Si(100) 2×1 with both atoms of every dimer bearing one Cl, etch step (*Si)2(*SiCl)SiCl + Cl(g) → (*Si)(*SiCl)SiCl2 + *Si• (Cl• breaking the Si-Si back bond), 1.18 nm² supercell by rev-vdW-DF2//r2SCAN+rVV10 (remark: not checked against measurements; without the halogen atom's spin-orbit coupling) -> adsorption energy before reaction (negative if bound) -0.40 eV
α-cristobalite SiO2(101) surface with 4.9 single silanols/nm², etch step (*O)3Si(CF3) + HF(g) → (*O)2SiF(CF3) + *OH (HF breaking the Si-O back bond), cell area 1.63 nm² by HSE06-D3(BJ)//r2SCAN+rVV10 with a ωB97M-V cluster correction (remark: not checked against measurements) -> reactant adsorption energy (negative if bound) -0.48 eV, product energy minus the sum of the isolated reactant energies -0.32 eV